{"formula": "monoclinic Li2 O4 Ti1 V1", "sg": "P2/m", "xc": "r²SCAN+U", "conduction-band density-of-states effective mass [m₀]": 2.1, "effective density of states in the conduction band at 300 K [cm⁻³]": 7.7e+19, "energy difference from the first conduction band to the next with the same spin [eV]": 0.63, "hole mass [m₀]": 4.1, "density-of-states mass md* for holes [m₀]": 7.4, "effective density of states in the valence band at 300 K [cm⁻³]": 5.1e+20}
{"formula": "cubic neon (Ne)", "sg": "Fm-3m", "xc": "r²SCAN+rVV10", "conduction-band density-of-states effective mass [m₀]": 0.75, "effective density of states in the conduction band at 300 K [cm⁻³]": 1.6e+19, "hole mass [m₀]": 11, "density-of-states mass md* for holes [m₀]": 34, "effective density of states in the valence band at 300 K [cm⁻³]": 5.1e+21, "energy separation between the two highest valence bands [eV]": 0.00}